Calculated properties

- CaCuAl (P-62m): LDA formation energy -0.28 eV per atom
- Li3AlGa2O6 (C2/m): PBEsol+D3(BJ) (remark: doubtful: it includes the strain energy of another functional's geometry) formation energy -2.50 eV per atom
- Au2PdZn (P4/mmm): LAK (remark: doubtful: it includes the strain energy of another functional's geometry) formation energy -0.16 eV per atom
- CaMgAgGa (F-43m): PBEsol formation energy -0.30 eV per atom
- ZrNbN2 (Pmma): WC (remark: doubtful: it includes the strain energy of another functional's geometry) formation energy -1.57 eV per atom
- InSc3N2As2 (P3m1): r²SCAN-L formation energy -0.84 eV per atom
- MgPb2I6 (C2/m): HSE06+D3(BJ) formation energy -1.16 eV per atom
- LaPt2Mg2 (P4/mmm): HSE06 formation energy -0.96 eV per atom
- Al2Ga2P2AsSb (Pmm2): vdW-DF3-opt1 formation energy -0.37 eV per atom
- Li5H4F (R-3m): PBEsol+D3(BJ) (remark: doubtful: it includes the strain energy of another functional's geometry) formation energy -1.01 eV per atom
- In2S2Te (I4_1md): PBEsol formation energy -0.45 eV per atom
- Rb2TeO2F4 (I4/m): r²SCAN+D3(BJ) formation energy -2.26 eV per atom